Simulation summary

PBE run on MgPdO2 [Pmna] finished: bulk modulus B = 133 GPa
PET-OMat-S (machine-learned potential) run on B2 AlRh [Pm-3m] finished: bulk modulus B = 190 GPa